Calculated properties

Compound & Space group & Method & Atomic volume [Å3/atom] \\
\hline
trigonal IrSF & #156 & vdW-DF-C09 & 14.7 \\